DFT results

Compound & Space group & Method & ΔE$_{f}$ [eV atom⁻¹] \\
\hline
RbAuF$_{4}$ & I4/mcm & r2SCAN & -2.0 \\